Calculated properties

compound & space group & case & theory & remark & result \\
\hline
monoclinic gadolinia & - & - & DFT (r2SCAN) & - & Δa/a (%) per 1% ΔV/V 0.52; axial strain ε$_b$ (%) at a volume strain of 1% 0.20; linear strain along c (%) per 1% increase in volume 0.31 \\
MoO3 & Pc & - & DFT (r2SCAN) & signs depend on the cell's orientation & SHG coefficient d$_{33}$ 47.8 pm/V; SHG coefficient d$_{11}$ 35.4 pm/V; SHG coefficient d$_{12}$ 32.7 pm/V; SHG coefficient d$_{32}$ 2.92 pm/V; SHG coefficient d$_{13}$ 2.75 pm/V; SHG coefficient d$_{31}$ -0.69 pm/V \\
Heusler Ru$_2$VGa & - & valence-band holes & r2SCAN + spin-orbit coupling & The undoped crystal's own electrons and holes change the coefficient by 10 μV/K or more up to 10²¹ per cm³ at 300 K, up to 10²¹ at 600 K and up to 10²¹ at 900 K, and the second set's often at heavier doping and lower temperature too. Those values hang on the overlap, and on giving electrons and holes the same relaxation time. HSE06 gives these bands no gap & Seebeck coefficient S at T = 600 K and doping concentration 1e+18 cm⁻³ 2 μV/K; Seebeck coefficient S at T = 600 K and doping concentration 1e+19 cm⁻³ 2 μV/K; Seebeck coefficient S at T = 600 K and doping concentration 1e+20 cm⁻³ 3 μV/K; Seebeck coefficient S at T = 600 K and doping concentration 1e+21 cm⁻³ 10 μV/K \\
monoclinic iron orthoniobate & P2/c, No. 13 & - & r2SCAN+U & - & O a-axis RMS displacement at 298 K 0.074 Å; rms vibrational amplitude of O in the b direction at 298 K 0.075 Å; rms displacement of O along c at 298 K 0.072 Å \\
brownmillerite Sr$_2$Fe$_2$O$_5$ & Ima2, No. 46 & - & r2SCAN+U and HSE06 & - & maximum polar-mode LO frequency ω$_{LO}$ 715 cm⁻¹ \\
rhombohedral ordered Mg$_{0.5}$Hg$_{0.5}$Se$_{0.5}$S$_{0.5}$ & R3m, No. 160 & - & r2SCAN and r2SCAN+rVV10 & - & largest linear electro-optic coefficient 8.91 pm/V; maximum n³r 162 pm/V; maximum electro-optic figure of merit n³r/ε (ε along the field) 12.1 pm/V \\
Cu6SnWS8 & F-43m & - & DFT (r2SCAN) & - & largest linear electro-optic coefficient 1.24 pm/V; maximum n³r 24.7 pm/V; maximum electro-optic figure of merit n³r/ε (ε along the field) 2.96 pm/V; refraction index 2.709 \\
stannite Cu$_2$HgGeS$_4$ & - & - & r2SCAN + spin-orbit coupling & The undoped crystal's own electrons and holes change the coefficient by 10 μV/K or more up to 10¹⁹ per cm³ at 600 K and up to 10²⁰ at 900 K, and the second set's often at heavier doping and lower temperature too. Those values, of which some even have their sign reversed, hang on the gap, and on giving electrons and holes the same relaxation time. r2SCAN usually makes a gap too narrow. HSE06 gives these bands a gap of 1.09 eV & intrinsic carrier density at 300 K 1.7e+16 cm⁻³; intrinsic carrier density at 600 K 1.1e+18 cm⁻³; intrinsic carrier density at 900 K 6.2e+18 cm⁻³ \\
orthorhombic lead(II) formate (C$_2$H$_2$O$_4$Pb) & P2$_1$2$_1$2$_1$, No. 19 & - & DFT (r2SCAN) & - & powder SHG coefficient 0.12 pm/V; largest second-harmonic generation d coefficient for all-parallel polarisations 0.16 pm/V; Miller coefficient 0.009 pm/V \\
orthorhombic MgCdO$_2$ & Pmmn, No. 59 & - & hybrid DFT (HSE06) & - & high-frequency dielectric constant ε$_∞$ 4.01; refraction index 2.00; double refraction 0.082; sub-bandgap reflectance 0.112; electronic polarizability 5.39 Å³ per formula unit \\
triclinic GaPO$_3$S & P1, No. 1 & - & DFT (r2SCAN) & without LO-TO splitting & top zone-centre optical mode 1060 cm⁻¹ \\
orthorhombic Cs$_2$MgH$_4$ & Pnma, No. 62 & - & DFT (r2SCAN) & - & average on-site harmonic force constant for cesium 23 N/m; average on-site harmonic force constant for magnesium 135 N/m; average on-site harmonic force constant for hydrogen 41 N/m \\
monoclinic lithium peroxide (Li$_2$O$_2$) & C2/m, No. 12 & free carriers (electrons) & r2SCAN + spin-orbit coupling & - & maximum power factor per unit relaxation time (PF/τ) at 300 K 9.7 ×10¹⁰ W/(m K² s); maximum power factor per unit relaxation time (PF/τ) at 600 K 25 ×10¹⁰ W/(m K² s); maximum power factor per unit relaxation time (PF/τ) at 900 K 43 ×10¹⁰ W/(m K² s) \\
monoclinic La$_2$OS$_2$ & P2$_1$/c, No. 14 & - & DFT (r2SCAN) & - & S a-axis RMS displacement at 298 K 0.094 Å; rms vibrational amplitude of S in the b direction at 298 K 0.095 Å; rms displacement of S along c at 298 K 0.092 Å \\
orthorhombic ScInTe$_3$ & Cmc2$_1$, No. 36 & - & HSE06 + spin-orbit coupling & - & thermoelectric power of the undoped crystal parallel to the a axis at 600 K 239 μV/K; thermoelectric power of the undoped crystal parallel to the a axis at 900 K 134 μV/K; Seebeck tensor component S$_{bb}$ at 600 K without doping 829 μV/K; Seebeck tensor component S$_{bb}$ at 900 K without doping 598 μV/K; intrinsic Seebeck coefficient along the c axis at 600 K -485 μV/K; intrinsic Seebeck coefficient along the c axis at 900 K -308 μV/K \\
tetragonal BaCu$_2$S$_2$ & - & free carriers (electrons) & r2SCAN + spin-orbit coupling & The undoped crystal's own electrons and holes change the coefficient by 10 μV/K or more up to 10¹⁹ per cm³ at 900 K, and the second set's often at heavier doping and lower temperature too. Those values hang on the gap, and on giving electrons and holes the same relaxation time. r2SCAN usually makes a gap too narrow. HSE06 gives these bands a gap of 1.45 eV & maximum power factor per unit relaxation time (PF/τ) for Seebeck magnitudes ≥ 100 μV/K at 300 K 4.7 ×10¹⁰ W/(m K² s) \\